Simulation summary

Formula; Symmetry; Functional; Mixing energy relative to Al4AsBi3 and In4AsBi3 in the Pmm2 structure [meV per atom]
Al2In2AsBi3; Pmm2, #25; N12; 7.856